First-principles data

Crystal	Symmetry	Theory	net spin moment [μB per atom]
ScCo4Au	#216	PBEsol+SOC	0.92